Simulation summary

Zr-Pt-Pd-Ga compound Zr2PtPdGa2 (space group No. 187); mBEEF; cell volume per atom 16.9 Å³ per atom